compound  symmetry  method  magnetic moment [μB/atom]
CuIn3  Cmcm  r2SCAN  0.00
In4SiS4  I-4  r²SCAN+rVV10  0.00
ZrMoTe4  P2/m  r²SCAN+rVV10  0.00
K2Nb2Si3O12  P-6  r2SCAN  0.00